Computed values

When CsBe4(BO3)3 (Pnma) is calculated with r²SCAN, the volume is 10.7 Å³ per atom.

When ScMg12 (I4/mmm) is calculated with r²SCAN, the volume is 23.1 Å³ per atom.

When PtSrKO3 (C2/m) is calculated with r²SCAN, the volume is 16.1 Å³ per atom.

When RbOH (Cmc2_1) is calculated with r²SCAN, the volume is 15.7 Å³ per atom.

We ran r²SCAN on RhNbTa4 (Cmmm) and found that its volume is 17.1 Å³ per atom.

We ran r²SCAN on Rh2V2C (R-3m) and found that its volume is 11.8 Å³ per atom.

We ran r²SCAN on SnAlGaTa5 (Fmmm) and found that its volume is 17.4 Å³ per atom.

We ran r²SCAN on Au6RhTi2 (C2/m) and found that its volume is 16.6 Å³ per atom.

We ran r²SCAN on AlGaIr (Pnma) and found that its volume is 14.8 Å³ per atom.

When ZnFe13Pr6 (I4/mcm) is calculated with r²SCAN, the volume is 19.2 Å³ per atom.

We ran r2SCAN+rVV10 on C10H12N2O6SZn (C2/c) and found that its volume is 9.6 Å³ per atom.

When HfCu2Cs2Te4 (C222) is calculated with r2SCAN+rVV10, the volume is 32.9 Å³ per atom.